First-principles data

compound  symmetry  theory  remark  energy of mixing from Cs2SiP2 and Cs2SiAs2 in the Ibam structure [meV/atom]
ordered Cs2SiAs1.5P0.5  Cm  PBE+D3(BJ)  doubtful: it includes the strain energy of another functional's geometry  1.173